Calculated properties

Q: What does optB88-vdW give for In_Sn in Cu₂ZnSnS₄ (copper zinc tin sulfide) (P4̄2c) (1 of 4 replaced)?
A: The theoretical widest gap near the Fermi level is 0.237 eV and the theoretical gap between filled and empty levels is 0.000 eV.

Task: estimate the r²SCAN result for a (100)-oriented Sn₃PdBa surface (I4mm) (film 7.3 angstroms in thickness).
Answer: surface energy 0.64 J/m2

Task: estimate the r2SCAN+D3(BJ) result for the (010) surface of Y2Rh2In (Immm) (8.7 Å film).
Answer: density of states within about 0.2 eV of the Fermi level 0.665 states/eV per atom

Task: estimate the PET-OMat-S (machine-learned potential) result for a neutral Cs vacancy in CsLaTe2 (R-3m) (28-atom cell, from the pure elements).
Answer: defect formation energy 2.46 eV